Computed values

crystal	space group	theory	result
lanthanum sulfide	Pnma	r²SCAN+rVV10 shifted to the HSE06 gap	computed onset above band gap 0.69 eV; onset of direct absorption at 10 per μm 3.10 eV; direct absorption at 589 nm 0.45 per μm; efficiency of an ideal solar cell 0.5 μm thick by direct absorption 13.9 %
intermetallic NdCuAl	P-62m	r2SCAN	absorption of a small sphere in water (400 to 700 nm) 15 μm²/μm³; absorption of a small sphere in water (700 to 1350 nm) 5.1 μm²/μm³
BaAl4S7 (barium aluminum sulfide)	Pmn2_1	r2SCAN	electrons per atom (filled shells, Ba 5p) 6.0; band centre from the valence band top (filled shells, Ba 5p) -12.41 eV; electrons per atom (filled shells, Al 3p) 1.6; electrons per atom (filled shells, S 3p) 4.9; band centre from the valence band top (filled shells, S 3p) -2.13 eV
La2VRh3As4	P-4m2	r2SCAN	states at the Fermi level 0.39 per eV per atom